We ran HSE on O-deficient site (V_O) with added S close to the a-Al2O3/a-InGaZnO4 interface (within non-crystalline InGaZnO4, 0.7 Å from interface no. 2) (remark: one site in one model; a metastable level; the glass itself may hold the carrier; a nearby site is lower; a lower state of another sort isn't counted; includes a wider rearrangement of the stack; this method missed its lab check) and found that its (+2/+1) charge transition level above the a-InGaZnO4 VBM is 2.13 eV.